Calculated properties

In5GaP6 (C222), neutral In vacancy (site 3 of 3), 24-atom cell, from the pure elements | MACE-MPA-0+D3(BJ) (machine-learned potential) | formation energy 2.91 eV
CaLa2Bi9 (P4/mmm), neutral Bi vacancy (site 1 of 4), 24-atom cell, from the pure elements | PBEsol | formation energy 0.55 eV
rhombohedral RhBiS2 (R-3m), neutral antisite S on the Rh sublattice, 28-atom cell, μi = μi(pure element) | PBEsol | formation energy 2.62 eV
Sc10Sn3Sb3 (P-62m), neutral Sc-on-Sn antisite, 32-atom cell, from the pure elements | LDA (remark: doubtful: it includes the strain energy of another functional's geometry) | formation energy 3.07 eV
hexagonal URuAl (P-62m), neutral antisite Al on the Ru sublattice (next to 6 Al and 3 U), 27-atom cell, μi = μi(pure element) | PBEsol | formation energy 1.49 eV
HfSSe, neutral antisite Se on the Hf sublattice (next to 2 S and 4 Se) in a sheet, 36-atom cell, μi = μi(pure element) | HSE06 (remark: doubtful: it includes the strain energy of another functional's geometry) | formation energy 6.09 eV
HfZr4Ag (P4/mmm), neutral Hf vacancy, 24-atom cell, from the pure elements | r2SCAN | formation energy 2.35 eV
SnGe4Se3Te2 (P1), neutral Ge-on-Te antisite (3-fold site), 30-atom cell, from the pure elements | r2SCAN | formation energy 1.42 eV
monoclinic Mg3Cd3S5Te (Cm), neutral missing S atom (site 5 of 5), 36-atom cell, μi = μi(pure element) | LDA (remark: doubtful: it includes the strain energy of another functional's geometry) | formation energy 3.75 eV
chalcopyrite zinc germanium dinitride, neutral interstitial O atom, 32-atom cell, μi = μi(pure element) | PBEsol | formation energy 1.76 eV
orthorhombic Mg3ZnSn2O8 (Imm2), neutral missing Sn atom, 28-atom cell, μi = μi(pure element) | HSE06 (remark: doubtful: it includes the strain energy of another functional's geometry) | formation energy 11.26 eV
Fe7B3 (P63mc), neutral C interstitial, 40-atom cell, Fe-rich | HSE06 (remark: doubtful: it includes the strain energy of another functional's geometry) | formation energy 1.91 eV
RhCu7 (Fm-3m), neutral Cu-on-Rh antisite, 32-atom cell, Rh-rich | vdW-DF-cx (remark: doubtful: it includes the strain energy of another functional's geometry) | formation energy -0.12 eV
rhombohedral Hf4InTe8 (R-3m), neutral missing In atom, 52-atom cell, μi = μi(pure element) | optB88-vdW | formation energy -0.14 eV
hexagonal Hf6PtIn2 (P-62m), neutral antisite In on the Hf sublattice (14-fold site), 27-atom cell, μi = μi(pure element) | OFR2 (remark: doubtful: it includes the strain energy of another functional's geometry) | formation energy 0.26 eV
Cd2ZnSSe2 (Pm), neutral Cd vacancy (site 1 of 4), 48-atom cell, from the pure elements | PET-OMat-S+D3(BJ) (machine-learned potential) | formation energy 2.57 eV
trigonal Hf6CN2 (P-31m), neutral missing N atom, 27-atom cell, μi = μi(pure element) | PBEsol | formation energy 4.40 eV
cubic CsB3H3 (Fm-3m), neutral missing H atom, 28-atom cell, μi = μi(pure element) | WC (remark: doubtful: it includes the strain energy of another functional's geometry) | formation energy 2.30 eV
monoclinic Ti10NiSnSb4 (C2), neutral missing Ti atom (6-fold site), 32-atom cell, μi = μi(pure element) | PBEsol | formation energy 1.79 eV
orthorhombic Ga3AlN4 (Fmm2), neutral antisite Al on the Ga sublattice (site 1 of 3), 32-atom cell, μi = μi(pure element) | MACE-MPA-0 (machine-learned potential) | formation energy -1.87 eV
monoclinic In5S7 (C2/m), neutral missing In atom (site 3 of 3), S-rich limit, 36-atom supercell | r2SCAN | formation energy -1.12 eV
cubic La3AlO (Pm-3m), neutral antisite Al on the La sublattice, 40-atom cell, μi = μi(pure element) | r²SCAN+SOC (remark: doubtful) | formation energy 2.00 eV
BiSbSeTe2, neutral missing Sb atom (site 3 of 3) in a sheet, 30-atom cell, μi = μi(pure element) | PET-MAD-S 1.6 (machine-learned potential) (remark: doubtful: the cell, or its vacuum, may be too small for this result) | formation energy 1.38 eV
tetragonal Nb5Pd2 (I4/mmm), neutral interstitial C atom, Nb-rich limit, 35-atom supercell | r²SCAN+SOC (remark: doubtful: it includes the strain energy of another functional's geometry) | formation energy -0.68 eV